Simulation summary

CdMg₂O₃ (space group P3̄m1), (101̄0) facet, film thickness 5.3 Å by PET-OMat-S (machine-learned potential) => γ_surf 2.02 J/m^2